r²SCAN+rVV10 run on C6H18Cr2N12 [R-3, no. 148], at 1 GPa (remark: without LO-TO splitting) finished: top zone-centre optical mode = 3510 cm-1
SevenNet-l3i5 (machine-learned potential) run on RuRbO3 [R-3m, no. 166] (remark: without LO-TO splitting) finished: top zone-centre optical mode = 586 cm-1
PET-OMat-S (machine-learned potential) run on Ti3Cr2C2N3 [I4mm] (remark: without LO-TO splitting) finished: top zone-centre optical mode = 641 cm-1
HSE06 hybrid DFT run on Ag2Mg2Sr [I4/mmm, no. 139] (remark: without LO-TO splitting) finished: top zone-centre optical mode = 233 cm-1
DFT (PBEsol) run on Mg2Sb2O7 [C2/m, no. 12] (remark: without LO-TO splitting) finished: top zone-centre optical mode = 932 cm-1
MACE-MPA-0 (machine-learned potential) run on Mn5B3 [I4/mcm, no. 140] (remark: without LO-TO splitting) finished: top zone-centre optical mode = 686 cm-1
PET-MAD-S 1.6 (machine-learned potential) run on SrSb4 [P2_1/c, no. 14] (remark: without LO-TO splitting) finished: top zone-centre optical mode = 184 cm-1
DFT (PBEsol) run on Ba2PbS3 [P-3m1] (remark: without LO-TO splitting) finished: top zone-centre optical mode = 235 cm-1
DFT (PBEsol) run on Zn5Mo [P-62m, no. 189] (remark: without LO-TO splitting) finished: top zone-centre optical mode = 258 cm-1
DFT (PBEsol) run on InAu6Pd [I4/mmm, no. 139] (remark: without LO-TO splitting) finished: top zone-centre optical mode = 158 cm-1
DFT (PBEsol) run on B2 MgAg [Pm-3m, no. 221] (remark: without LO-TO splitting) finished: top zone-centre optical mode = 210 cm-1
MACE-MPA-0 (machine-learned potential) run on Fe2Gd2O3Se2 [I4/mmm, no. 139] (remark: without LO-TO splitting) finished: top zone-centre optical mode = 471 cm-1
PET-OMAD-S (machine-learned potential) run on Ga7P3As3Sb [Imm2, no. 44] (remark: without LO-TO splitting) finished: top zone-centre optical mode = 351 cm-1
PET-OMat-S (machine-learned potential) run on BaMnSb2 [P4/nmm] (remark: without LO-TO splitting) finished: top zone-centre optical mode = 200 cm-1
DFT (PBEsol) run on CuSc4O7 [C2/m, no. 12] (remark: without LO-TO splitting) finished: top zone-centre optical mode = 751 cm-1
PET-OMat-S (machine-learned potential) run on Hf3Co4Ge4 [Immm] (remark: without LO-TO splitting) finished: top zone-centre optical mode = 300 cm-1
EAM (force field) run on Co5MoTa6 [Immm, no. 71] (remark: not the ground state; without LO-TO splitting) finished: top zone-centre optical mode = 236 cm-1
MACE-MPA-0 (machine-learned potential) run on Pd8W [I4/mmm, no. 139] (remark: without LO-TO splitting) finished: top zone-centre optical mode = 199 cm-1
DFT (PBEsol) run on PtCs2TeO6 [P-3m1, no. 164] (remark: without LO-TO splitting) finished: top zone-centre optical mode = 680 cm-1
rVV10 run on C14H22Cl2Cu2N4O2 [P-1, no. 2], at 2 GPa (remark: without LO-TO splitting) finished: top zone-centre optical mode = 3195 cm-1
PET-OMAD-S+D3(BJ) (machine-learned potential) run on InLa3Te6 [R3m, no. 160] (remark: without LO-TO splitting) finished: top zone-centre optical mode = 168 cm-1
DFT (PBEsol) run on Ga4Al2As3Bi3 [P3m1, no. 156] (remark: without LO-TO splitting) finished: top zone-centre optical mode = 306 cm-1
optPBE-vdW run on CaAl2Sb [P4/mmm] (remark: without LO-TO splitting) finished: top zone-centre optical mode = 235 cm-1
MACE-MPA-0 (machine-learned potential) run on CrNb3Ti2N6 [P3m1, no. 156] (remark: without LO-TO splitting) finished: top zone-centre optical mode = 545 cm-1
DFT (PBEsol) run on Pd3BaGe [Imma, no. 74] (remark: without LO-TO splitting) finished: top zone-centre optical mode = 283 cm-1
HSE06 hybrid DFT run on InAl4Sb2As3 [I-4m2] (remark: without LO-TO splitting) finished: top zone-centre optical mode = 366 cm-1
SevenNet-l3i5 (machine-learned potential) run on Zr2PdSi2 [P4/mbm] (remark: without LO-TO splitting) finished: top zone-centre optical mode = 434 cm-1
PET-MAD-S 1.6 (machine-learned potential) run on Bi2Au8Sb [C2/m, no. 12] (remark: without LO-TO splitting) finished: top zone-centre optical mode = 148 cm-1
MACE-MPA-0 (machine-learned potential) run on Pt3Pd3V2 [Fmmm, no. 69] (remark: without LO-TO splitting) finished: top zone-centre optical mode = 240 cm-1
SevenNet-l3i5 (machine-learned potential) run on Nb6Co [I4/mmm, no. 139] (remark: without LO-TO splitting) finished: top zone-centre optical mode = 210 cm-1
SevenNet-0 (machine-learned potential) run on MgScNO [Pbcm] (remark: without LO-TO splitting) finished: top zone-centre optical mode = 605 cm-1
MACE-MPA-0+D3(BJ) (machine-learned potential) run on La2In2O4I3Br [I4mm] (remark: without LO-TO splitting) finished: top zone-centre optical mode = 536 cm-1